Calculated properties

| compound | symmetry | system | functional | surface energy [J/m2] |
|---|---|---|---|---|
| TmAu4 | I4/m | (231) surface | r2SCAN | 1.16 |
| β-TaON | P21/c | (112) surface | r2SCAN | 1.69 |
| orthorhombic CdMg₂S₂Se(310) surface | No. 36 | - | r2SCAN+rVV10 | 0.61 |
| As4S4 | C2/c | (021) surface | r2SCAN | 0.06 |
| hexagonal GeHoLi(213̄1) surface | No. 189 | - | r2SCAN | 1.32 |
| tetragonal Fe₈Mn(101) surface | No. 139 | - | r2SCAN | 2.38 |
| rhombohedral O₉P₄(112̄3) surface | No. 167 | - | r2SCAN+rVV10 | 0.24 |
| trigonal CuRh₃Ti₂(101̄3) surface | No. 164 | - | r2SCAN | 2.34 |
| orthorhombic Ag₆NdZn₆(110) surface | No. 71 | - | r2SCAN | 1.06 |
| Li2PtO2 | Immm | (011) surface | r2SCAN | 0.65 |
| orthorhombic AuLa₃O(101) surface | No. 62 | - | r2SCAN | 0.93 |
| trigonal SSeW(0001) surface | No. 164 | - | r2SCAN+rVV10 | 0.19 |
| cubic TiZr(110) surface | No. 221 | - | r2SCAN+rVV10 | 1.82 |
| tetragonal Ge₈Mg₁₆P₃₂SiSn₇(102) surface | No. 82 | - | r2SCAN | 0.83 |
| orthorhombic Ni₄Si(131) surface | No. 65 | - | r2SCAN | 2.24 |
| trigonal Rh₅Te₈(101̄2) surface | No. 164 | - | r2SCAN+rVV10 | 0.70 |